Calculated properties

DFT-r2SCAN predicts that dinickel boride (Ni2B) (space group No. 140) (8 GPa) has a min. optical phonon freq. at Γ (imag. as negative) of 172.1 cm-1.